First-principles data

crystal & system & functional & remark & ¹⁷O quadrupolar coupling constant C_Q [MHz] & electric field gradient asymmetry parameter \\
\hline
a-InGaZnO$_{4}$ cooled at a rate of 270 × 10¹² K/s & O atom (bonded to 1 In and 2 Ga; 3.64 Å from the defect) at an O vacancy holding two H (charge +2; as one H on metal and a hydroxyl; the missing O was bonded to 3 Zn; nearest metals Zn at 1.8 Å, Zn at 2.2 Å, Zn at 2.5 Å, Zn at 3.2 Å and In at 3.7 Å) & r2SCAN & such values missed their lab check; a learned potential made the glass & 4.49 & 0.68 \\